First-principles data

ordered AlP0.5As0.5 (space group R-3m, no. 166), (11-20) facet, 9.0 Å slab by r2SCAN+D4 → vacuum work function 4.72 eV
Ca3Pd4Sn2 intermetallic (space group C2/m, no. 12), (010) facet, 4.5 Å slab by HISS → vacuum work function 2.74 eV